We ran r2SCAN meta-GGA on Ca2AgAl6 in C2/m and found that its states at the Fermi level per eV per atom of its element (Ca 3d) is 0.38, its states at the Fermi level per eV per atom of its element (Ag 4d) is 0.072 and its states at the Fermi level per eV per atom of its element (Al 3p) is 0.26.
When Ir2ZnB2 in I4/mmm is calculated with r2SCAN meta-GGA, the wavelength (dip in reflectance) is 530 nm and the reflectance (dip in reflectance) is 38 %.
We ran r2SCAN meta-GGA on Ba3SrCa4 in I4/mmm and found that its states at the Fermi level is 1.36 per eV per atom.
When YCuPO in P4/nmm is calculated with HSE06 hybrid DFT, the computed band gap is 0.0 eV.
We ran r2SCAN meta-GGA on Ti4MoPd in P4/mmm and found that its field gradient Vzz (Mo) is 2.85 ×10²¹ V/m², its field gradient's asymmetry (Mo) is 0.00, its quadrupole coupling size (Mo) is 1.52 MHz, its highest NQR line (Mo) is 0.455 MHz, its field gradient Vzz (Pd) is -8.64 ×10²¹ V/m² and its field gradient's asymmetry (Pd) is 0.00.
When Na2MnSe3 in C2/m is calculated with r2SCAN shifted to the HSE06 gap, the refractive index at long wavelengths is 3.44, the electronic permittivity is 11.8, the refractive index at 589 nm is 2.55, the birefringence at long wavelengths is 0.672, the birefringence at 589 nm is 0.343 and the onset of direct absorption at 1 per μm is 1.07 eV.
When Na3Co(CO3)(PO4) in P21 is calculated with HSE06 hybrid DFT, the computed least direct gap is 4.88 eV.
When Fe2(NH3)10OCl4·8NH3 in P-1 is calculated with r2SCAN+U+rVV10, the nearest neighbours (N–H) is 1.02 Å, the nearest neighbours (Fe–O) is 1.80 Å and the nearest neighbours (H–Cl) is 2.32 Å.
When AgInMoO5 in C2/c is calculated with r2SCAN meta-GGA, the energy above hull is 79 meV/atom, the cohesive energy is 4.74 eV/atom and the density is 5.55 g/cm³.
When Sm(NH2SO3)3·2H2O in P-1 is calculated with r2SCAN+rVV10, the bulk modulus is 31 GPa.
When Pu7PBr12 in R-3 is calculated with r2SCAN+U, the net spin moment (with spin-orbit coupling) is 40.03 μB per formula unit.
When ponomarevite (K4Cu4OCl10) is calculated with r2SCAN meta-GGA, the net magnetic moment is 0.0 μB per atom.